When AgCu3Ni2Sn2 (Amm2) (under biaxial strain of +3% in the (010) plane, other dimensions fixed) is calculated with PBE, the mean distance to the nearest neighbour is 2.684 Å, the shortest distance from Sn to its first shell of neighbours is 2.717 Å and the longest distance from Sn to its first shell of neighbours is 2.955 Å. When CoAuInBi (Pmn21) (+3% shear strain between [001] and [010]) is calculated with r²SCAN, the mean distance to the nearest neighbour is 2.651 Å, the shortest distance from Au to its first shell of neighbours is 2.726 Å and the longest distance from Au to its first shell of neighbours is 3.507 Å. We ran rev-vdW-DF2 on a sheet of SnBi2Se4 and found that its mean distance to the nearest neighbour is 2.880 Å, its height between the outermost atoms is 10.87 Å, its lattice constant a is 4.148 Å and its mean distance from the Bi site to its 6 nearest neighbours is 2.980 Å. When Li2PtCd (F-43m) (on the lattice of Li2PtGa) is calculated with PBE, the mean distance to the nearest neighbour is 2.629 Å and the mean distance from the Cd site to its 8 nearest neighbours is 2.629 Å. When AlAs4GaIn2 (Pm) (under biaxial strain of +3% in the (100) plane, other dimensions fixed) is calculated with PBE, the mean distance to the nearest neighbour is 2.578 Å, the shortest distance from Al to its first shell of neighbours is 2.509 Å and the longest distance from Al to its first shell of neighbours is 2.604 Å. We ran PBEsol on alpha-quartz GeO2 (P3221) (+1.5% uniaxial strain along [1-100], other dimensions held) and found that its mean distance to the nearest neighbour is 1.753 Å, its shortest distance from Ge to its first shell of neighbours is 1.752 Å and its longest distance from Ge to its first shell of neighbours is 1.759 Å. When GaIn3PSb3 (Pmm2) (under biaxial strain of +2.25% in the (001) plane, other dimensions fixed) is calculated with PBEsol, the mean distance to the nearest neighbour is 2.714 Å, the shortest distance from P to its first shell of neighbours is 2.648 Å and the longest distance from P to its first shell of neighbours is 2.648 Å. We ran PBEsol on a freestanding sheet of PbSSeSn and found that its mean distance to the nearest neighbour is 2.665 Å, its height between the outermost atoms is 2.756 Å, its lattice constant a is 4.197 Å and its mean distance from the Pb site to its 3 nearest neighbours is 2.900 Å. We ran r²SCAN on a freestanding sheet of BiSbSe2Te (in-plane strain: +1%, biaxial) and found that its mean distance to the nearest neighbour is 2.916 Å, its height between the outermost atoms is 7.133 Å, its shortest distance from Sb to its first shell of neighbours is 2.830 Å and its longest distance from Sb to its first shell of neighbours is 3.174 Å. We ran r²SCAN on CuPt (P3m1) (under biaxial strain of +2.25% in the (0001) plane, other dimensions fixed) and found that its mean distance to the nearest neighbour is 2.612 Å, its shortest distance from Pt to its first shell of neighbours is 2.647 Å and its longest distance from Pt to its first shell of neighbours is 2.920 Å. When monoclinic potassium hexabromostannate(IV) (under biaxial strain of -1.5% in the (001) plane, other dimensions fixed) is calculated with r²SCAN, the mean distance to the nearest neighbour is 2.779 Å, the shortest distance from Sn to its first shell of neighbours is 2.619 Å and the longest distance from Sn to its first shell of neighbours is 2.630 Å. When a sheet of SnBiSbTe4 (+3% uniaxial strain in its plane, at right angles to a shortest lattice vector, other dimensions held) is calculated with PBE, the mean distance to the nearest neighbour is 3.113 Å, the height between the outermost atoms is 11.06 Å, the shortest distance from Sb to its first shell of neighbours is 3.032 Å and the longest distance from Sb to its first shell of neighbours is 3.242 Å.